copper(II) metasilicate (Pmma), -1.6% biaxial strain in the (001) plane
functional: PBEsol+DMFT
remark: not the ground state
largest paramagnetic-state d-shell local moment at long times: 0.854 μ_B
max. instantaneous d moment: 0.935 μ_B

Mn3C4 (Immm)
functional: PBEsol+DMFT
largest paramagnetic-state d-shell local moment at long times: 2.736 μ_B
max. instantaneous d moment: 3.069 μ_B